hexagonal elemental ruthenium (Ru) (P6$_3$/mmc), self-supporting film (orientation (0001), thickness 0.64 nm), slab of 3 atomic layers, ordered Cl adlayer (7.9 atoms/nm²) on the top surface, 300 K, transport along [11-20]; RPBE on rescaled r2SCAN geometries (remark: not checked against measurements; the adsorbed atoms are so close that they probably repel and overlap); conductance per unit width in the ballistic limit: 11.7 G₀/nm; ballistic conductance normalised to cross-sectional area: 1.41 ×10¹⁵ S/m²; specific ballistic conductance (G/A) divided by its bulk value: 0.979; (σ/τ)/(σ/τ)_bulk at equal constant τ: 0.809; G$_{bal}$/G$_{bal}$,clean along the same crystal direction: 0.874
wurtzite AlN with La on 25% of the cation sites, with the dopants filling adjacent basal planes in turn, stress-free, Al36La12N48 cell; PBEsol (remark: the same calculation in r2SCAN+rVV10 missed its lab check; the cell is held, and may deform if free); ε$_∞$,⊥: 7.63; high-frequency dielectric constant parallel to the c axis: 6.23
silanol-terminated SiO$_2$(101) in the α-cristobalite structure, α$_{OH}$ = 4.9 OH/nm² (single silanols only), reaction O-Hf(MeCp)2(OMe)* + H → O-Hf(MeCp)2* + MeOH (ligand's removal by a hydrogen atom; following O-H* + Hf(MeCp)2Me(OMe) → O-Hf(MeCp)2(OMe)* + CH4; the grafted Hf is bonded to one O of the surface), 1.63 nm² supercell; r2SCAN+rVV10 (remark: not checked against measurements); reaction energy ΔE, separated reactants → separated products: 0.03 eV
a-InGaZnO$_4$, O atom (bonded to 1 In, 1 Ga and 1 Zn; 3.04 Å from the defect) at an O vacancy holding one H (charge -1; as H on metal; the missing O was bonded to 2 In, 1 Ga and 1 Zn; nearest metals In at 1.6 Å, In at 2.0 Å, Zn at 2.2 Å, Ga at 3.3 Å and Ga at 3.4 Å); r²SCAN (remark: not checked against measurements; a learned potential made the glass; metals trap two of the electrons, and in HSE06 such forms are almost never as stable as charge +1; without the cell's charged background, about 0.2 eV higher per unit of positive charge; with the core hole its sign may differ); ΔE$_B$(O 1s, initial state) with respect to the pristine-film O average: 0.22 eV; change in the atom's initial-state O 1s binding energy on introducing the defect: 0.15 eV